Simulation summary

HSE06+D3(BJ) gives a (110) film of zinc sulfide (ZnS) (about 10 Å thick) a conduction band minimum below the vacuum level of 3.07 eV.

As measured, Si3N4 (amorphous) has an electron affinity of 2.1 eV. r2SCAN gives a (0001)-oriented β-Si3N4 surface (7.3 Å film) a conduction band minimum below the vacuum level of 3.64 eV.

In the lab, MgO (rocksalt, Fm-3m) shows an electron affinity of 0.85 eV (300 K). PBE predicts that a (110) slab of periclase (MgO) (11.9 Å film) has a conduction band minimum below the vacuum level of 2.57 eV.

PBE predicts that the (11-20) surface of InGaZnO4 (R3m) (8.4 Å film) has a conduction band minimum below the vacuum level of 4.76 eV.

LDA gives a sheet of Ge1 Te1 a conduction band minimum below the vacuum level of 3.68 eV.

In the lab, ZrO2 (phase not stated) shows an electron affinity of 2.5 eV. HSE06@PBE gives the (100) surface of ZrO2 (P42/nmc) (9.0 Å film) a conduction band minimum below the vacuum level of 1.38 eV.

HSE06@PBE gives a (001) slab of yttrium niobium oxide (YNbO4) (P2/c) (10.5 Å film) a conduction band minimum below the vacuum level of 2.87 eV.

HSE06@PBE gives the (010) surface of InGaN2 (Pmc21) (11.7 Å film) a conduction band minimum below the vacuum level of 4.43 eV.